First-principles data

We ran PBEsol on the (001) surface of MnP-type PdSi in Pnma (6.1 Å film) and found that its average distance from each atom to its closest neighbor is 2.409 Å, its geometric slab thickness excluding atomic radii is 4.886 Å and its shortest interatomic distance d_min is 2.403 Å.